Computed values

crystal	symmetry	system	theory	remark	result
bare Co(0001)	-	etch step CH3Cl(g) → CH3 (on 3 Co) + Cl (on 3 Co) (CH3Cl breaking its C-Cl bond), 0.84 nm² cell	r2SCAN+rVV10	the saddle covers only a later part of the step; the saddle may be that of another motion	Cl-C separation at the saddle point (bond broken in the reaction) 4.65 Å; lower-bound estimate of the imaginary harmonic frequency at the transition state 208 cm^-1
amorphous 2:3:1 indium-gallium-zinc oxide	-	In atom (bonded to 6 O at 2.11 to 2.29 Å), no defects, quench #3	HSE06 on r2SCAN geometries	such values missed their lab check, which had only other elements; a learned potential made the glass	¹¹⁵In nuclear quadrupole coupling constant (C_Q) -166 MHz
amorphous In-Ga-Zn oxide (In:Ga:Zn = 10:1:1)	-	O atom (bonded to 4 In; 2.48 Å from the defect) at an O vacancy (charge 0; the missing O was bonded to 4 In; nearest metals In at 1.4 Å, In at 2.1 Å, In at 2.2 Å, In at 2.5 Å and In at 3.8 Å)	HSE06 on r2SCAN geometries	such values missed their lab check; a learned potential made the glass; it may ionize in a larger cell	nuclear quadrupole coupling constant C_Q of ¹⁷O -1.98 MHz
V_O with added H near the a-ZrO2/a-Al2O3 interface	-	z = 1.8 Å into amorphous ZrO2, with z = 0 at interface 1	r²SCAN	one site in one model; shallow levels aren't counted; the passivant doesn't stay bonded at the defect; its depth differs with its charge	equilibrium charge state for E_F = E_VBM of a-ZrO2 3 e; stable charge state at the CBM of amorphous ZrO2 1 e
amorphous InGaZnO4 with a surface OH concentration of 6.9 per nm²	-	reaction O-TiCl3* + H2O → O-TiCl2(OH)* + HCl (co-reactant's ligand exchange; following O-H* + TiCl4 → O-TiCl3* + HCl; the grafted Ti is bonded to one O and one OH of the surface), slab model with a 1.16 nm² lateral cell	HSE06-D3(BJ)//r2SCAN+rVV10	r2SCAN+rVV10 missed its lab check on barriers; one patch of a glass that a learned potential made	activation barrier, largest rise from a minimum to a saddle 0.61 eV; E_a,rev (largest minimum-to-saddle rise) 0.22 eV
gaseous W(CO)5(PMe3)	-	name: pentacarbonyl(trimethylphosphine)tungsten	ωB97M-V//ωB97X-D3(BJ)	not checked against measurements	first vertical ionization energy 7.38 eV
Ni3Sn4	C2/m, No. 12	Ni3Sn4-type structure, axes b < c < a, β = 105°, in shear on (100) along [010], other stresses relaxed	r²SCAN	-	bond distance r_Ni–Sn (bond with the largest elongation, shear strain 0%) 2.611 Å; bond distance r_Ni–Sn (bond with the largest elongation, shear strain 1.4%) 2.623 Å; bond distance r_Ni–Sn (bond with the largest elongation, shear strain 3.5%) 2.643 Å; bond distance r_Ni–Sn (bond with the largest elongation, shear strain 7%) 2.681 Å; bond distance r_Ni–Sn (bond with the largest elongation, shear strain 10.5%) 2.723 Å; bond distance r_Ni–Sn (bond with the largest elongation, shear strain 14%) 2.769 Å
HfO2:In (Pca2₁, 6.25% cation-site substitution, 1.56% of O sites vacant for charge balance)	-	+2% biaxially strained (111) film, disorder represented by a single Hf30In2O63 SQS, concerted polarization flip along the tetragonal pathway	r2SCAN+rVV10	the tetragonal structure is distorted	mean anion displacement relative to the cations 0.507 Å; effective charge of an anion over its travel -1.94 e
amorphous In-Zn-O with In:Zn = 2:1	-	O atom (bonded to 3 In and 1 Zn; 2.82 Å from the defect) at an O vacancy holding one H (charge -1; as H on metal; the missing O was bonded to 3 In; nearest metals In at 1.9 Å, In at 2.0 Å, In at 2.7 Å, Zn at 3.0 Å and Zn at 3.1 Å)	LAK on r2SCAN geometries	such values missed their lab check; a learned potential made the glass; it may ionize in a larger cell; metals trap two of the electrons, and in HSE06 such forms are almost never as stable as charge +1	nuclear quadrupole coupling constant C_Q of ¹⁷O 1.98 MHz
clean W(110)	-	surface W atom (bonded to 10 W, and to Br of the adsorbate; level with the adsorbate-free surface's top heavy atom; one of 2 alike) beside intact adsorbed HBr, θ = 0.88 nm⁻²	r2SCAN+rVV10	at best metastable, as a reacted form is lower	shortest W–W bond length 2.70 Å; d_max(W–W) 3.19 Å; W–Br bond length to the adsorbate 2.78 Å
CH3NHCCH adsorbed on Al/Cu-terminated θ-CuAl2(101)	-	-	detailed balance with unit sticking on rev-vdW-DF2	this method missed its lab check on binding energies	lg(k_des/s⁻¹) at T = 200 °C -8.8; lg(k_des/s⁻¹) at T = 300 °C -4.0; lg(k_des/s⁻¹) at T = 400 °C -0.7
amorphous In-Zn-O with In:Zn = 5:1	-	O atom (bonded to 3 In and 1 Zn at 1.99 to 2.29 Å), no defects, quench #4	r²SCAN	such values missed their lab check; a learned potential made the glass; the sign means little, as η is near 1	nuclear quadrupole coupling constant C_Q of ¹⁷O 2.43 MHz; asymmetry parameter η of the electric field gradient tensor 0.93